Simulation summary

OH-terminated amorphous SiO₂ (4.1 OH nm⁻²), etch step (*O)3SiF + PF5(g) → (*O)2SiF2 + *OPF4 (PF5 breaking the Si-O back bond), at the Si that starts bonded to F at 1.56, O at 1.61, O at 1.62 and O at 1.63 Å, whose 1.61 Å bond breaks, 1.45 nm² cell by RPBE//r2SCAN+rVV10 (remark: not checked against measurements; one patch of a glass that a learned potential made; one site of one small amorphous model; the surface is metastable, as it has a lower form) → reactant adsorption energy (negative if bound) 0.04 eV, E(product) − E(separated reactants) 0.89 eV, energy of reaction from isolated reactants to product at the most favorable site sampled -0.83 eV
H/Si(001)-(2×1) with unrebonded SB-type steps, reaction BCl3(g) + H* → BCl2* + HCl(g) (exchange with a surface group; the two bonds swap partners) at a surface Si atom at a step's edge, 4.73 nm² cell by r2SCAN+rVV10 (remark: not checked against measurements) → adsorption energy before reaction (negative if bound) -0.29 eV, E(separated products) − E(separated reactants) 0.60 eV, product-complex energy relative to the separated reactants (products adsorbed, not yet desorbed) 0.41 eV, energy cost of desorbing the gaseous product from the surface 0.19 eV